compound, space group, case, theory, remark, result
GaN (gallium nitride), -, "uniaxially strained by +2% along [0001], zero transverse strain", GFN1-xTB (tight binding), -, "energy relative to the unstrained cell 3.127 meV/atom; uniaxial stress, positive in tension 3.812 GPa"
ordered Hf0.5Ti0.5B, Pmc2_1, uniaxial [100] strain of +1%, PET-MAD-S 1.6 (machine-learned potential), -, "energy relative to the unstrained cell 1.453 meV/atom; uniaxial stress, positive in tension 3.965 GPa"
wurtzite aluminum antimonide, -, "(0001) biaxial strain, ε = -1.5%", PBE+D3(BJ), -, "energy relative to the unstrained cell 5.118 meV/atom; mean in-plane stress, positive in tension -1.911 GPa"
Li4TiO4 (lithium orthotitanate), Cmcm, uniaxial [001] strain of +1%, PET-OMat-S+D3(BJ) (machine-learned potential), -, "energy relative to the unstrained cell 0.383 meV/atom; uniaxial stress, positive in tension 1.232 GPa"
BeY3PS4, P-43m, -1.5% biaxial strain in the (001) plane, PBE, -, "energy relative to the unstrained cell 3.403 meV/atom; mean in-plane stress, positive in tension -1.525 GPa"
Hf3Se8V, -, "two-dimensional crystal, strained +0.8% along both in-plane axes", PET-OMAD-S (machine-learned potential), -, "energy relative to the unstrained cell 1.035 meV/atom; mean in-plane stress, positive in tension 0.548 N/m"
Si4TaTi, Amm2, "(001) biaxial strain, ε = -0.75%", MACE-MPA-0 (machine-learned potential), -, "energy relative to the unstrained cell 2.004 meV/atom; mean in-plane stress, positive in tension -2.966 GPa"
CaHMgN, I4_1md, "+1.5% biaxial strain in (100), no Poisson relaxation", PBE+D3(BJ), -, "energy relative to the unstrained cell 2.871 meV/atom; mean in-plane stress, positive in tension 2.430 GPa"
Ba3ZrTi2O9, Pmm2, +2.25% shear strain between [010] and [100], PET-OMat-S (machine-learned potential), doubtful: the cell may not be fully relaxed, energy relative to the unstrained cell 2.240 meV/atom; shear stress 2.278 GPa
FeNi2O6Sb, R3, "(0001) biaxial strain, ε = -1%", PET-OMat-S (machine-learned potential), -, "energy relative to the unstrained cell 2.288 meV/atom; mean in-plane stress, positive in tension -3.333 GPa"
ordered Hf0.25Zr0.75N, P4/mmm, "(001) biaxial strain, ε = +1.2%", PET-MAD-S 1.6 (machine-learned potential), -, "energy relative to the unstrained cell 5.546 meV/atom; mean in-plane stress, positive in tension 5.970 GPa"
Ag2Co5Cu, P3m1, "(0001) biaxial strain, ε = -1.5%", EAM (force field), -, "energy relative to the unstrained cell 4.917 meV/atom; mean in-plane stress, positive in tension -4.199 GPa"
ordered Sn0.25Si0.25Ge0.5, P-4m2, "+2% biaxial strain in (001), no Poisson relaxation", PBE, -, "energy relative to the unstrained cell 7.933 meV/atom; mean in-plane stress, positive in tension 2.457 GPa"
PbBr2 (lead bromide), P4_2/mnm, "(001) biaxial strain, ε = +1%", MACE-MPA-0+D3(BJ) (machine-learned potential), -, "energy relative to the unstrained cell 0.598 meV/atom; mean in-plane stress, positive in tension 0.254 GPa"
BInNSb, P3m1, "(11-20) biaxial strain, ε = +0.75%", PET-MAD-S 1.6 (machine-learned potential), -, "energy relative to the unstrained cell 1.107 meV/atom; mean in-plane stress, positive in tension 1.412 GPa"
ordered Ta0.5Nb0.5N, P-6, sheared by +1.5% between the [11-20] and [1-100] axes, MACE-MPA-0 (machine-learned potential), -, energy relative to the unstrained cell 0.632 meV/atom; shear stress 1.204 GPa